Computed values

AgZn2AlS4 (I-42m) | HSE06 with spin-orbit coupling where it matters, averaged at 300 K, over all directions | average hole effective mass (HSE06): 1.47 m₀
tetragonal Hg$_3$BeS$_4$ (I$\bar{4}$2m) | HSE06 with spin-orbit coupling where it matters, averaged at 300 K, over all directions | average hole effective mass (HSE06): 0.77 m₀